Within r2SCAN+rVV10, the reaction Ga-O-H* + AlMe3 → Ga-O-AlMe2* + CH4 (next cycle's ligand exchange; following O-H* + GaMe3 → O-GaMe2* + CH4 and then O-GaMe2* + H2O → O-GaMe(OH)* + CH4 and then O-GaMe(OH)* + H2O → O-Ga(OH)2* + CH4; the grafted Ga is bonded to one O and one OH of the surface) on α-cristobalite SiO$_2$(101) with a single-silanol surface concentration of 4.9 × 10¹⁴ cm⁻² (1.63 nm² cell) (remark: the starting surface has a lower form) is found to have a ZPE(TS) − ZPE(adsorbed reactants) of -0.12 eV, a zero-point energy correction to the transition-state energy relative to the separated reactants of -0.02 eV, a zero-point energy correction to the adsorption energy before reaction of 0.10 eV and a zero-point contribution to the reaction energy, with reactants and products each at infinite separation of 0.07 eV.
Within r2SCAN+rVV10, the reaction SbH* → Sb* + H* (decomposition of an adsorbed fragment; the group's H moves to a surface Ge atom that is two bonds from its site) bridging the two atoms of one dimer (Ge and Ge) on Ge(001) 2×1 surface without co-adsorbates (2.56 nm² cell) is found to have a ZPVE correction to the activation barrier of -0.04 eV and a zero-point vibrational energy (ZPVE) correction to the reaction energy of 0.03 eV.